At the r2SCAN+rVV10 level, Zn2BeMnTe4 in I-42m shows an atomic volume of 27.3 Å3/atom.
According to DFT (r2SCAN), Li3Fe4Se4 in Cmm2 has an atomic volume of 17.8 Å3/atom.